Calculated properties

gas-phase dissociation SnMe3(O2CH)⁻ (rearranged) → SnMe2(O2CH)⁻ + CH3 by ωB97M-V//ωB97X-D3(BJ) (remark: not checked against measurements) => dissociation energy at 0 K 0.74 eV
gas-phase dissociation Ru(EtCp)(CO)2⁻ → Ru(CO)2 + EtCp⁻ by ωB97M-V//ωB97X-D3(BJ) (remark: not checked against measurements) => dissociation energy at 0 K 4.20 eV
MoO2Cl2(OH2)⁺ → O⁺ + MoOCl2(OH2) in the gas phase by ωB97M-V//ωB97X-D3(BJ) (remark: not checked against measurements) => dissociation energy at 0 K 8.68 eV
loss of O⁻ from gaseous SOCl2⁻ to give SCl2 by ωB97M-V//ωB97X-D3(BJ) (remark: not checked against measurements) => dissociation energy at 0 K 5.28 eV